{"formula": "Zr3GeO8", "sg": "I-42m", "case": "point defect Cd_Ge, site fraction 1/4", "xc": "DFT (PBEsol)", "total spin magnetic moment of the cell [μ_B]": 2, "maximum spin magnetic moment on a single atom [μ_B]": 0.185}
{"formula": "Sb4SeSTe4", "sg": "Pm", "xc": "rev-vdW-DF2", "ρ_calc [g/cm³]": 5.984, "average distance from each atom to its closest neighbor [angstrom]": 2.875, "lattice parameter a [angstrom]": 7.252, "unit-cell edge length b [angstrom]": 4.205, "lattice parameter c [angstrom]": 10.30, "angle β between the conventional lattice vectors a and c [deg]": 101.6}
{"formula": "Sr-Au-Sn compound SrAu2Sn2", "sg": "P2_1/m", "case": "(0 1 0) surface, film thickness 4.6 Å", "xc": "DFT (PBEsol)", "E_surf [J m⁻²]": 0.7}
{"formula": "Ta-Fe-Sn compound TaFe2Sn", "sg": "Fm-3m", "case": "point defect Ga_Sn, site fraction 1/8", "xc": "MS0", "remark": "not the ground state; doubtful: it includes the strain energy of another functional's geometry", "substitution energy [eV]": -0.1}
{"formula": "TiS (titanium sulfide)", "sg": "P-6m2", "case": "point defect Cu_Ti, site fraction 1/18", "xc": "r2SCAN meta-GGA", "lattice parameter a [angstrom]": 3.279, "lattice parameter c [angstrom]": 3.204, "mean dopant-site bond length (CN = 6) [angstrom]": 2.531, "relative change in mean atomic volume [%]": 0.558}
{"formula": "CuAl2O4 (copper aluminum oxide)", "sg": "I4_1/amd", "case": "point defect Se_Cu, site fraction 1/4", "xc": "DFT (PBEsol)", "lattice parameter a [angstrom]": 5.769, "lattice parameter c [angstrom]": 8.155, "mean dopant-site bond length (CN = 4) [angstrom]": 1.972, "relative change in mean atomic volume [%]": 2.928}
{"formula": "Sr-Cu-Bi compound SrCuBi", "sg": "R3m", "case": "(11-20) surface, film thickness 9.1 Å", "xc": "DFT (PBEsol)", "remark": "doubtful: the gap is so narrow that the bands may be crossed or inverted", "computed smallest direct gap [eV]": 0.198}
{"formula": "Zr-Sn compound Zr3Sn", "sg": "Pm-3m", "xc": "rMS-RPBEl", "electronic density of states near the Fermi level (within about 0.4 eV) [states/eV per atom]": 1.206}
{"formula": "NbMn2 Laves phase(10-10) surface", "case": "film thickness 4.1 Å", "xc": "DFT (PBEsol)", "E_vac − EF [eV]": 4.2}
{"formula": "PdPtGe (palladium platinum germanide)", "sg": "P4/nmm", "case": "(1 0 0) surface, film thickness 5.7 Å", "xc": "HSE06 hybrid DFT", "remark": "doubtful: it includes the strain energy of another functional's geometry", "E_surf [J m⁻²]": 1.4}
{"formula": "Ti6MnP2 (titanium manganese phosphide)", "sg": "P31m", "case": "point defect Hf_Ti (12-fold site), site fraction 1/18", "xc": "DFT (PBEsol)", "electronic density of states near the Fermi level (within about 0.4 eV) [states/eV per atom]": 0.938}
{"formula": "Ni2Zr2Ge3 (nickel zirconium germanide)", "sg": "Cmcm", "xc": "MACE-MPA-0 (machine-learned potential)", "heat of formation [eV/atom]": -0.6}